Calculated properties

At the r2SCAN meta-GGA level, C2Re3 [P-6m2] shows a volume of 10.9 Å³/atom.